With r2SCAN+rVV10, we obtain for a S dopant on a Cl site in K2HfCl6 in I4/m a RT luminescence bandwidth of 0.66 eV and a Huang-Rhys factor of the defect of 63.7. Calculations on Se on Br's site in Na2HfBr6 in R-3 with r2SCAN+rVV10 yield a RT luminescence bandwidth of 0.53 eV and a Huang-Rhys factor of the defect of 49.8. Calculations on Sb on Te's site in KYTe2 in R-3m with r2SCAN+rVV10 yield a RT luminescence bandwidth of 0.31 eV and a Huang-Rhys factor of the defect of 18.9. With DFT-r2SCAN, we obtain for Sb on Te's site in Rb2Ba2Te3 in I213 a RT luminescence bandwidth of 0.34 eV and a Huang-Rhys factor of the defect of 34.3. Calculations on an As dopant on a Se site in RbYSe2 in R-3m with r2SCAN+rVV10 yield a RT luminescence bandwidth of 0.36 eV and a Huang-Rhys factor of the defect of 20.9.